[r2SCAN+U+rVV10] N₂H₈MoCl₆ [C2/m]: abs(CQ) for Mo = 7.30 MHz, Mo NQR frequency ν_NQR (highest line) = 2.19 MHz